Computed values

Ti in hcp Ru at the symmetric tilt grain boundary with boundary plane (20-21) and rotation axis [1-210], one Ru atom replaced by solute per 0.72 nm² of GB, 2.2 Å from the boundary plane; r2SCAN (remark: this method missed its lab check); ΔE_seg (bulk Ru substitutional reference, negative = exothermic segregation) -0.12 eV